We ran HSE06 with spin–orbit coupling on free carriers (electrons) in tetragonal AgAl3As2Se2 (space group P-4m2, no. 115) and found that its peak τ-scaled power factor σS²/τ at 300 K under the constraint abs(S) ≥ 100 μV K⁻¹ is 2.2 ×10¹⁰ W/(m K² s) and its peak τ-scaled power factor σS²/τ at 600 K under the constraint abs(S) ≥ 100 μV K⁻¹ is 19 ×10¹⁰ W/(m K² s).